At the PBEsol level, a (10-10) slab of Ta5NbN6 (P-62m) (13.5 Å thick film) shows a DOS near EF (about ±0.2 eV) of 0.384 states/eV per atom. At the r²SCAN+D3(BJ)-ATM level, GeSi2C2Sn (P3m1) shows a DOS near EF (about ±0.2 eV) of 0.099 states/eV per atom. According to LDA, a (100) slab of CoAuSi2 (Pmn21) (7.0 Å thick film) has a DOS near EF (about ±0.2 eV) of 0.449 states/eV per atom. According to LDA, the (010) surface of PdNiGeSi (P21/m) (3.4 Å film) has a DOS near EF (about ±0.2 eV) of 0.470 states/eV per atom.